Simulation summary

| Crystal | Space group | Theory | Result |
|---|---|---|---|
| Ag<sub>7</sub>BaF<sub>12</sub> | Im-3 | DFT (r2SCAN) | nearest-neighbour bond length d(Ag–F) 2.26 Å; nearest-neighbour bond length d(Ba–F) 2.86 Å |
| Zr2Co2Ge2C | C2/m | DFT (r2SCAN) | nearest-neighbour bond length d(Co–C) 1.79 Å; nearest-neighbour bond length d(Co–Ge) 2.29 Å; nearest-neighbour bond length d(Zr–C) 2.43 Å |
| Ga<sub>2</sub>RhTa | P4/mmm | DFT (r2SCAN) | nearest-neighbour bond length d(Rh–Ga) 2.58 Å; nearest-neighbour bond length d(Ta–Ga) 2.82 Å |
| Yb5Ni4Ge10 | P4/mbm | DFT (r2SCAN) | nearest-neighbour bond length d(Ni–Ge) 2.34 Å; nearest-neighbour bond length d(Yb–Ge) 2.87 Å |
| ZnVNb<sub>6</sub> | I4/mmm | DFT (r2SCAN) | nearest-neighbour bond length d(Nb–V) 2.79 Å; nearest-neighbour bond length d(Nb–Zn) 2.79 Å; Nb–Nb nearest-neighbor distance 2.81 Å |
| Ge14Si15P3 | P1 | DFT (r2SCAN) | nearest-neighbour bond length d(Si–P) 2.26 Å; Si–Si nearest-neighbor distance 2.34 Å; nearest-neighbour bond length d(Ge–P) 2.37 Å; nearest-neighbour bond length d(Ge–Si) 2.37 Å |
| C<sub>15</sub>H<sub>11</sub>ClO | P-1 | r²SCAN+rVV10 | nearest-neighbour bond length d(C–H) 1.08 Å; nearest-neighbour bond length d(C–O) 1.23 Å; C–C nearest-neighbor distance 1.35 Å; nearest-neighbour bond length d(C–Cl) 1.74 Å |
| BiZn<sub>2</sub>Au<sub>2</sub> | I4/mmm | DFT (r2SCAN) | nearest-neighbour bond length d(Au–Zn) 2.62 Å; nearest-neighbour bond length d(Au–Bi) 3.12 Å |
| ordered Rb<sub>0.5</sub>K<sub>0.5</sub>Hg<sub>0.5</sub>Zn<sub>0.5</sub>As | P3m1 | r²SCAN+rVV10 | nearest-neighbour bond length d(Hg–As) 2.54 Å; nearest-neighbour bond length d(Zn–As) 2.54 Å; nearest-neighbour bond length d(K–Zn) 3.52 Å; nearest-neighbour bond length d(Rb–As) 3.67 Å |
| Al<sub>8</sub>ScLa<sub>3</sub> | R3m | DFT (r2SCAN) | Al–Al nearest-neighbor distance 2.77 Å; nearest-neighbour bond length d(Sc–Al) 3.26 Å; nearest-neighbour bond length d(La–Al) 3.27 Å |
| LuOBr | R-3m | r²SCAN+rVV10 | nearest-neighbour bond length d(Lu–O) 2.22 Å; nearest-neighbour bond length d(Lu–Br) 2.87 Å |
| Rb3Ag2HAs4O14 | P-1 | DFT (r2SCAN) | nearest-neighbour bond length d(H–O) 1.20 Å; nearest-neighbour bond length d(As–O) 1.65 Å; nearest-neighbour bond length d(Ag–O) 2.14 Å; nearest-neighbour bond length d(Rb–O) 2.88 Å |